Calculated properties

We ran r²SCAN on HSE06 geometries on Ca on Ga's site next to In on Ga's site in beta-Ga2O3 [C2/m] (charge 0, spin 1/2, on the Ga site with 6 O at a mean 2.00 Å and the Ga site with 6 O at a mean 2.00 Å, about C1 symmetry, nucleus: O with 3 Ga at 1.84 to 1.97 Å, 2.79 Å from the atom with the most spin) and found that its quadrupole coupling eQVzz/h of ¹⁷O is 3.49 MHz and its net spin on the atom (in its Voronoi cell) is 0.097 electrons.
When Na on Mg's site next to a vacancy of O in MgO [Fm-3m] (charge 0, spin 1/2, about C4v symmetry, nucleus: O with 6 Mg at 2.09 to 2.13 Å, 2.09 Å from the atom with the most spin, mean of 4 alike) is calculated with HSE (remark: the sign means little, as η is near 1), the quadrupole coupling eQVzz/h of ¹⁷O is -0.48 MHz and the field-gradient asymmetry η is 0.91.
We ran r²SCAN on HSE06 geometries on an Al atom occupying a Zr lattice site next to a H interstitial defect in m-ZrO2 (charge +1, spin 1/2, about C1 symmetry, nucleus: O with 4 Zr at 2.15 to 2.33 Å, 2.54 Å from the atom with the most spin) (remark: a lower, rearranged state exists) and found that its quadrupole coupling eQVzz/h of ¹⁷O is -0.85 MHz and its net spin on the atom (in its Voronoi cell) is 0.026 electrons.
We ran r²SCAN on HSE06 geometries on a Ge atom occupying an Y lattice site next to a Si atom occupying an Y lattice site in cubic Y2O3 [Ia-3] (charge +1, spin 1/2, on the Y site with 6 O at a mean 2.28 Å and the Y site with 6 O at a mean 2.28 Å, about C1 symmetry, nucleus: O with 3 Y at 2.17 to 2.24 Å, 2.59 Å from the atom with the most spin, the higher in isotropic coupling's size of 2 such) (remark: this charge is never the stable one) and found that its quadrupole coupling eQVzz/h of ¹⁷O is -2.21 MHz and its net spin on the atom (in its Voronoi cell) is 0.085 electrons.